{"compound": "4H-silicon carbide", "space_group": "P6_3mc, No. 186", "system": "Si-site B complexed with a F interstitial, 4H, quasi-cubic Si site, q = -1, S = 1/2, approx. C1 symmetry", "method": "DD-PBE0 on HSE06 geometries", "remark": "this charge is never the stable one", "combined contribution of all boron atoms to the net spin magnetisation [electrons]": 0.01, "combined contribution of all carbon atoms to the net spin magnetisation [electrons]": 0.74, "combined contribution of all fluorine atoms to the net spin magnetisation [electrons]": 0.08, "combined contribution of all silicon atoms to the net spin magnetisation [electrons]": 0.17}
{"compound": "hexagonal boron nitride", "system": "N-site C complexed with a vacancy on the B sublattice, q = -1, S = 1/2, approximately C1 symmetry, experimental lattice", "method": "DD-PBE0 on HSE06 geometries", "remark": "a lower, rearranged state exists", "combined contribution of all boron atoms to the net spin magnetisation [electrons]": 0.19, "combined contribution of all carbon atoms to the net spin magnetisation [electrons]": 0.62, "combined contribution of all nitrogen atoms to the net spin magnetisation [electrons]": 0.19}